Simulation summary

Ta3NbPt4 (Fmm2, #42) was studied in r²SCAN, where its Ta–neighbour distance averaged over the 12 closest atoms equals 2.845 Å.